an orthorhombic (Pca2_1) Hf0.5Zr0.5O2(001) ferroelectric capacitor with Zr-terminated ZrB2(0001) electrodes at zero bias (8 cation planes thick, ordered alloy, AlB2-type ZrB2 strained to fit the film, abrupt single-domain model, polarization counted from cubic fluorite, polarized from bottom to top, with one O moved from the film's outermost layer into the electrode at the bottom interface, one per 79 Å², neutral cell, planes counted from the interface that the polarization points away from) was studied in r2SCAN+rVV10 (remark: not checked against measurements; the film became distorted at an interface), where its mean QTAIM charge of the cations in cation plane 7 equals 2.54 e and its mean QTAIM charge of the cations in cation plane 8 equals 2.00 e.
Within r2SCAN, a complex of a Li-on-Ga substitution and a N-on-O substitution (LiGa–NO) in beta-gallium(III) oxide (#12) (charge +3, at a 4-fold site of Ga and a 3-fold site of O, C1 symmetry, local vibrational mode: the 3rd highest of 3) (remark: its lab check passed, but had no case like this; may lie within the host's longitudinal optical band) is found to have a harmonic frequency ω of 829 cm-1 and a harmonic wavenumber ν̃ of the ⁶Li-labeled defect (⁶Li replacing ⁷Li) of 848 cm-1.
Within r2SCAN+rVV10, a β-Ga2O3 film (C2/m phase, (100) orientation, free-standing, 6 cation layers) (hkl for a, b, c = 12.2, 3.0, 5.8 Å, (2×1) lateral supercell, no adsorbates, 2 Zn_Ga and 1 V_O in each 35 Å² surface cell, dopants mid-film) (remark: not checked against measurements) is found to have an average ECN of Zn of 3.95, an average bond length around zinc of 1.946 Å, a mean Zn Bader charge of 1.30 e, a closest Zn···Zn contact distance of 3.00 Å, a minimum distance r_min from Zn to the O vacancy site of 2.05 Å and an average change in bond vectors far from the dopants of 0.01 Å.
A Cd-on-Ge substitution (CdGe) in rutile germania (#136) (charge 0, spin 1, about D2h symmetry, nucleus: Cd with 6 O at 2.04 to 2.06 Å, part of the defect and with the most spin) was studied in HSE06 (remark: the isotropic part lacks core polarization), where its smallest-magnitude principal value of the ¹¹¹Cd hyperfine tensor equals 417 MHz, its ¹¹¹Cd principal hyperfine coupling of intermediate magnitude equals 419 MHz and its largest-magnitude principal value of the ¹¹¹Cd hyperfine tensor equals 450 MHz.
Within PBEsol ΔSCF on r2SCAN+rVV10 geometries, a Hf atom (in C4H12HfN2; bonded to 2 N, and to 3 O of the surface) of the adsorbed product of the step O-H* + O-Hf(NMe2)3* → (O)2Hf(NMe2)2* + HNMe2 (earlier: Hf(NMe2)4 binds at O-H and loses NMe2 as HNMe2) on OH-terminated m-HfO2(001) (7.6 bridging OH nm⁻²) (adsorbate coverage of 0.95 per nm²) (remark: not checked against measurements; the product may have lower forms; less sure for a transition metal in a compound) is found to have a Hf 4f7/2 core-level binding energy shift relative to hafnium bonded to 4 nitrogen atoms in gas-phase tetrakis(dimethylamido)hafnium of 0.64 eV.
A C atom (in C2H5Zn; bonded to 3 H and C) of the adsorbed product of the step O-H* + ZnEt2 → O-ZnEt* + C2H6 on hydroxylated (0001) slab of hexagonal La2O3 (OH coverage: 10.0 nm⁻²) (adsorbate coverage of 0.83 per nm²) was studied in HSE06 ΔSCF on r2SCAN+rVV10 geometries (remark: its lab check passed, but had no case like this; one of several forms of this termination; the surface is metastable, as it has a lower form; the product may have lower forms; a little less sure, as it converged slowly), where its C 1s core-level binding energy (CLBE, from the surface's pre-adsorption vacuum level, aligned to one measured peak) equals 288.75 eV.
An O atom (bonded to 1 In and 2 Ga at 1.87 to 2.14 Å) in amorphous In-Ga-O with In:Ga = 1:2 (defect-free quenched configuration #7) was studied in r2SCAN with semicore states (remark: such values missed their lab check; a learned potential made the glass), where its ¹⁷O quadrupole coupling constant (C_Q) equals 5.67 MHz.
Within r2SCAN ΔSCF on r2SCAN+rVV10 geometries, a Si atom (in C2H7NSi; bonded to H and N, and to O and Ir of the surface) of reacted SiH3(NMe2) (split into C2H7NSi (on Ir and O), H (on Ir) and OH (with O from the slab, with no bond to the surface)) on O-covered Ir(111) (0.25 ML, fcc sites, 2×2) (adsorbate coverage of 0.98 per nm²) (remark: its lab check passed, but had no case like this; other products may be lower) is found to have a BE(Si 2p3/2) relative to the Fermi edge with single-line experimental calibration of 100.25 eV.
Within r2SCAN+rVV10, polar orthorhombic (Pca21) ZrO2 with La on 6.25% of the cation sites and compensating vacancies on 1.56% of the O sites ((111) film at -3% biaxial strain, one quasi-random Zr30La2O63 cell, uniform polarization reversal with the polar and spacer layers swapping roles) is found to have a transition-state cell volume normalised by the number of cation sites of 33.72 Å³ and a calculated bandgap energy (at the transition state) of 3.82 eV.
Hf0.25Zr0.75O2:Y (Pca2₁, 6.25% cation-site substitution, 1.56% of O sites vacant for charge balance) (zero external stress, one special quasi-random Zr23Hf7Y2O63 cell, domain-wall-free switching with interchange of the spacer and polar layers) was studied in r2SCAN (remark: the same calculation in r2SCAN+rVV10 missed its lab check; real films switch at far lower fields), where its Ec,int from the path's maximum slope, forward direction equals 8.8 MV/cm and its intrinsic switching field from the maximum slope of the energy path, backward equals 7.1 MV/cm.
An isolated [110] wire in vacuum, 1.14 nm in diameter, of titanium aluminide (TiAl) (#123) (indices of the four-atom cell, 18 atoms per repeat, Al9Ti9) was studied in RPBE on rescaled r2SCAN geometries (remark: this method missed its lab check on elements' work functions), where its work function equals 3.95 eV.
the reaction Ti(CH3)Cl3* + AlCl3* → Ti(CH3)Cl2* + AlCl4* on Al-terminated Al3Ti(110) was studied in optB88-vdW//rev-vdW-DF2 (remark: the same calculation in rev-vdW-DF2 missed its lab check; further bonds break past the saddle), where its activation energy Ea (reference: reactants adsorbed separately) equals 0.84 eV.
Within RPBE-D3//r2SCAN+rVV10, MoCl5 on the rutile SnO2 (110) surface, bare (molecular adsorption, coverage 0.78 nm⁻²) (remark: not checked against measurements; the gap nearly closes, so it's sensitive to the cell and method; depends on the slab's thickness; at best metastable, as a reacted form is lower in r2SCAN+rVV10) is found to have an adsorption energy (negative if bound) of -1.74 eV.
an O-vacancy defect close to the Al2O3-on-GaAs(001) interface (GaAs termination: As) (a-Al2O3, 4.7 Å from interface 1 = upper As-terminated GaAs(001) surface in contact with Al2O3, 2×Al coordination) was studied in r2SCAN (remark: one site in one model; one charge is only metastable; the same calculation in HSE06 missed its lab check), where its energy of the +1/0 transition level relative to the valence-band edge of GaAs equals -1.17 eV.
Within PBEsol, antipolar orthorhombic Pbca Hf0.5Zr0.5O2 with cation fractions of 6.25% strontium and 12.5% niobium (fully relaxed Hf13Zr13Nb4Sr2O64 supercell, one special quasi-random structure) (remark: not checked against measurements) is found to have an energy above the polar orthorhombic phase (Pca2_1) of -13.0 meV per formula unit.
BH2OC(CH3)(CHC(CH3)(O))* → acac* + BH2* on Ru(10-11) (acac: acetylacetonate) was studied in RPBE//rev-vdW-DF2 (remark: a lower, chelated state may have been missed), where its ETS − EIS, with the adsorbed reactant as initial state equals 0.91 eV.
Within HISS, a Cl-on-O substitution (ClO) in baddeleyite (zirconium dioxide) (on O bonded to 3 Zr at 2.09 Å on average, magnetization 0 μB per cell at charge +1 and 1 μB per cell at charge 0) (remark: such values missed their lab check) is found to have a reorganization energy in charge state +1, from the optimized geometry of charge state 0 of 0.99 eV, a Huang-Rhys parameter for charge state +1, from the relaxed geometry of charge state 0 of 19, an effective vibrational energy ħΩ of the charge +1 state along the +1/0 configuration coordinate of 44 meV and an effective vibrational energy ħΩ of the charge 0 state along the +1/0 configuration coordinate of 40 meV.
As substituting for Si at the Σ9 (221)[1-10] symmetric tilt grain boundary in diamond-cubic Si (charge +1, one solute atom per 1.33 nm²) was studied in r2SCAN (remark: not checked against measurements; no finite-size charge correction), where its energy change on moving the solute from a substitutional site in bulk Si to the most stable segregation site equals -0.13 eV.
the reaction Cu(hfac)(cod)* → Cu(cyclo[CH2CH2CHCHCH2CHCHCH])(hfac)* + H* on Al-terminated θ-CuAl2(001) precovered with 13.7 H per nm² (1.83 nm² cell, cod: 1,5-cyclooctadiene, hfac: hexafluoroacetylacetonate) was studied in optB88-vdW//rev-vdW-DF2 (remark: the same calculation in rev-vdW-DF2 missed its lab check on clean surfaces' barriers; the surface itself rearranges; the layer rearranges into a higher form than its reference, and a lower one may exist; may include a further rebuilding of the surface; any barrier to entering the layer is left out), where its apparent activation energy relative to the gas-phase reactant equals -1.59 eV.
An O atom (bonded to 3 In; 3.42 Å from the defect) at interstitial H (charge +1; as a hydroxyl; nearest metals In at 2.6 Å, In at 2.7 Å, In at 2.8 Å, In at 2.9 Å and In at 3.1 Å) in amorphous In-Zn-O with In:Zn = 5:1 was studied in r2SCAN (remark: not checked against measurements; a learned potential made the glass; without the cell's charged background, about 0.2 eV higher per unit of positive charge; with the core hole its sign may differ), where its initial-state chemical shift of the O 1s binding energy from its mean in the defect-free film equals 0.07 eV and its initial-state contribution to the O 1s binding energy shift, referenced to the same atom with no defect present equals 0.20 eV.
Within optB88-vdW//rev-vdW-DF2, the reaction Ni(Me-amd)2* → Ni(Me-amd)* + Me-amd* on Al-terminated NiAl(100) (Me-amd: N,N'-dimethylacetamidinate) (remark: the same calculation in rev-vdW-DF2 missed its lab check) is found to have an ETS − EIS, with the adsorbed reactant as initial state of 0.20 eV and an apparent activation energy relative to the gas-phase reactant of -6.25 eV.
Within HSE06 ΔSCF on r2SCAN+rVV10 geometries, a surface Ti atom (bonded to 5 O, and to Cl of the adsorbate; 1.6 Å below the adsorbate-free surface's top heavy atom; one of 3 alike) beside intact adsorbed HfCl4 on OH-terminated anatase TiO2(001) (4.7 terminal OH nm⁻²) (adsorbate coverage of 0.78 per nm²) (remark: its lab check passed, but had no case like this; the real surface's full reconstruction is left out; its calibration, in a metal, may not carry over; less sure for a transition metal in a compound) is found to have a Ti 2p3/2 core-level binding energy (CLBE, from the surface's pre-adsorption vacuum level, aligned to one measured peak) of 463.61 eV.
An O atom (in C6H5CoO; bonded to C, and to Ni of the surface) of the adsorbed product of the step CoCp(CO)2 → Co(C5H5)(CO)* + CO* on clean Ni(111) surface (adsorbate coverage of 1.20 per nm²) was studied in r2SCAN ΔSCF on r2SCAN+rVV10 geometries (remark: not checked against measurements; the product may have lower forms), where its ΔEB(O 1s) + Φ(adsorbate-free surface), relative to gaseous (C5H5)Co(CO)2, O bonded to C equals -3.24 eV, its initial-state part of the O 1s shift (relative to O bonded to C in gaseous CoCp(CO)2, after adding the adsorbate-free surface's work function) equals 0.00 eV and its final-state (screening) part of the O 1s shift (relative to O bonded to C in gaseous CoCp(CO)2, after adding the adsorbate-free surface's work function) equals -3.24 eV.
A complex of a C-on-N substitution and a Sc-on-Al substitution (CN–ScAl) in w-aluminum nitride (charge 0, spin 1/2, about C3v symmetry, nucleus: N with 4 Al at 1.88 to 1.90 Å, 2.93 Å from the atom with the most spin, mean of 3 alike) was studied in HSE06, where its a_iso(¹⁴N) equals 6.17 MHz, its dipolar hyperfine coupling T of ¹⁴N (A∥ = A_iso + 2T) equals 2.48 MHz, its quadrupolar coupling constant CQ for nitrogen-14 equals -0.10 MHz, its EFG asymmetry (Vxx − Vyy)/Vzz equals 0.44, its net spin within the atom's Voronoi cell equals 0.044 electrons and its s-projected spin magnetization within the atom's PAW sphere equals 0.003 electrons.